Simulation summary

At the rev-vdW-DF2 level, the reaction CH2C(CH)CH2* → CH2C(C)CH2* + H* on Ru(0001) (remark: not checked against measurements) shows a ΔE of reaction with adsorbates at infinite separation of -0.33 eV.
According to rev-vdW-DF2, CCCHO* → HCO* + C2* on Mo(111) (remark: not checked against measurements) has a ΔE of reaction with adsorbates at infinite separation of 0.10 eV.
According to rev-vdW-DF2//r²SCAN+rVV10, the reaction Co(CO)3(NO) → Co(CO)2(NO)* + CO* on clean Cu(111) (cell footprint 0.88 nm²) (remark: not checked against measurements) has a reaction energy before product desorption, relative to the separated reactants of -1.15 eV.
According to optB88-vdW//r²SCAN+rVV10, the reaction [C4H7O2]* + Hf(NMe2)4 → NMe2* + [C4H7O2]Hf(NMe2)3 (Hf(NMe2)4 = tetrakis(dimethylamido)hafnium) at a full inhibitor layer of butanoic acid (bound by nPrCOOH + OH* → C4H7O2* + H2O; 3.4 per nm²) on amorphous SiO2 with 4.1 OH/nm² (cell footprint 1.45 nm²) (remark: not checked against measurements; one patch of a glass that a learned potential made; the slab has a lower form) has a reaction energy before product desorption, relative to the separated reactants of -2.06 eV.